Simulation summary

Q: What does r2SCAN+rVV10 give for SSn2Te3 (P3m1)?
A: The density of states within about 0.2 eV of the Fermi level is 0.480 states/eV per atom.

Task: estimate the PBE+D3(BJ) result for Ti2SSe3 (P3m1).
Answer: density of states within about 0.2 eV of the Fermi level 0.296 states/eV per atom

Task: estimate the GGA-PBE result for γ-CuTi (P4/nmm) (uniaxial strain ∥ [100]: -0.8%).
Answer: density of states within about 0.2 eV of the Fermi level 0.623 states/eV per atom, mean Fermi velocity 3.799 10⁵ m/s, energy relative to the unstrained cell 0.428 meV/atom and uniaxial stress, positive in tension -0.836 GPa

Q: What does RPBE give for InNi2Sb (Pmn2_1) (uniaxially strained by -4.5% along [001], zero transverse strain)?
A: The density of states within about 0.2 eV of the Fermi level is 0.502 states/eV per atom, the energy relative to the unstrained cell is 13.12 meV/atom and the uniaxial stress, positive in tension is -5.594 GPa.

Q: What does GGA-PBE give for In2LiPd (Fm-3m)?
A: The density of states within about 0.2 eV of the Fermi level is 0.278 states/eV per atom and the mean Fermi velocity is 10.42 10⁵ m/s.

Q: What does GGA-PBE give for HfMoN (I-4m2)?
A: The density of states within about 0.2 eV of the Fermi level is 0.506 states/eV per atom.

Q: What does rev-vdW-DF2 give for GePd2Si (P2_1)?
A: The density of states within about 0.2 eV of the Fermi level is 0.289 states/eV per atom.

Task: estimate the optB88-vdW result for Hf3N4Ti (I4/mmm) (-1.2% equibiaxial strain in (001)).
Answer: density of states within about 0.2 eV of the Fermi level 0.350 states/eV per atom